Computed values

formula  symmetry  method  result
In₅NP₄  #82  GFN1-xTB (tight binding)  G_VRH 25.96 GPa; Young's modulus E in the Hill approximation 68.94 GPa; stiffness matrix element C11 96.36 GPa; stiffness matrix element C12 49.18 GPa; stiffness matrix element C13 54.68 GPa; stiffness matrix element C33 91.06 GPa
Zr₄PdAg  #123  PET-OMat-S (machine-learned potential)  G_VRH 38.60 GPa; Young's modulus E in the Hill approximation 103.0 GPa; stiffness matrix element C11 160.5 GPa; stiffness matrix element C12 63.38 GPa; stiffness matrix element C13 92.38 GPa; stiffness matrix element C33 119.8 GPa
AlGa₃SbAs₃  #6  PET-OMat-S (machine-learned potential)  G_VRH 34.93 GPa; Young's modulus E in the Hill approximation 86.34 GPa; ν (Hill average) 0.236; HV (empirical estimate) 5.274 GPa; polycrystalline P-wave velocity 4.590 km/s; transverse acoustic velocity vT in polycrystalline form 2.699 km/s
NaLaTe₂  #164  PET-OMat-S (machine-learned potential)  G_VRH 12.95 GPa; Young's modulus E in the Hill approximation 33.18 GPa; stiffness matrix element C11 49.98 GPa; stiffness matrix element C12 18.77 GPa; stiffness matrix element C13 12.30 GPa; stiffness matrix element C33 42.37 GPa
Ga₂TeS₄  #12  SevenNet-0+D3(BJ) (machine-learned potential)  G_VRH 12.26 GPa; Young's modulus E in the Hill approximation 29.90 GPa; maximum phonon frequency at Γ (simulation cell) 350.5 1/cm; ν (Hill average) 0.219
TiSi3C4  Amm2  PET-OMAD-S (machine-learned potential)  G_VRH 105.6 GPa; Young's modulus E in the Hill approximation 268.1 GPa; ν (Hill average) 0.270; polycrystalline P-wave velocity 9.937 km/s; transverse acoustic velocity vT in polycrystalline form 5.580 km/s; Debye temperature from elastic constants 830.5 K
VNb₅N₃  #8  PET-OMat-S (machine-learned potential)  G_VRH 100.7 GPa; Young's modulus E in the Hill approximation 264.5 GPa; ν (Hill average) 0.314; polycrystalline P-wave velocity 6.928 km/s; transverse acoustic velocity vT in polycrystalline form 3.609 km/s; Debye temperature from elastic constants 507.3 K
Ca₃BPO₃  #194  GGA-PBEsol  G_VRH 46.55 GPa; Young's modulus E in the Hill approximation 114.3 GPa; stiffness matrix element C11 165.7 GPa; stiffness matrix element C12 45.85 GPa; stiffness matrix element C13 31.79 GPa
K3In2Br5  I4/mmm  PET-OMat-S (machine-learned potential)  G_VRH 7.01 GPa; Young's modulus E in the Hill approximation 18.19 GPa; stiffness matrix element C11 23.87 GPa; stiffness matrix element C12 15.08 GPa; stiffness matrix element C13 5.96 GPa; stiffness matrix element C33 33.30 GPa
CsBaF₃  #161  GGA-PBEsol  G_VRH 10.96 GPa; Young's modulus E in the Hill approximation 29.41 GPa; stiffness matrix element C11 55.58 GPa; stiffness matrix element C12 32.04 GPa; stiffness matrix element C13 23.76 GPa
Ag₂HgSnS₂Se₂  #5  GGA-PBEsol  G_VRH 14.33 GPa; Young's modulus E in the Hill approximation 39.56 GPa; ν (Hill average) 0.381; polycrystalline P-wave velocity 3.477 km/s; transverse acoustic velocity vT in polycrystalline form 1.525 km/s; Debye temperature from elastic constants 174.1 K
Cu2GaAlTe4  I-42m  GGA-PBEsol  G_VRH 25.75 GPa; Young's modulus E in the Hill approximation 67.17 GPa; stiffness matrix element C11 78.75 GPa; stiffness matrix element C12 46.17 GPa; stiffness matrix element C13 46.28 GPa